DFT results

isolated Mo adatom on 2 ML of pseudomorphic Rh on Ru(0001) by transition-state theory on RPBE with PBEsol's prefactor (remark: not checked against measurements; the added element's arrangement is assumed) -> jump rate per path along the easiest diffusion direction at 25 °C 16000 s⁻¹, jump rate per path along the easiest diffusion direction at 100 °C 770000 s⁻¹, jump rate per path along the easiest diffusion direction at 250 °C 6.3e+07 s⁻¹, jump rate per path along the easiest diffusion direction at 400 °C 7.3e+08 s⁻¹
isolated Ru adatom on clean β-Mo₂N(001) by transition-state theory on rev-vdW-DF2 (remark: the same calculation in r2SCAN+rVV10 missed its lab check on barriers) -> jump rate per path along the easiest diffusion direction at 25 °C 0.0055 s⁻¹, jump rate per path along the easiest diffusion direction at 100 °C 4.5 s⁻¹, jump rate per path along the easiest diffusion direction at 250 °C 9300 s⁻¹, jump rate per path along the easiest diffusion direction at 400 °C 640000 s⁻¹